monoclinic ScInAl2O6 (Cm, No. 8) / DFT-r2SCAN / mean bond length between the Sc site and its 4 nearest neighbours: 2.051 angstrom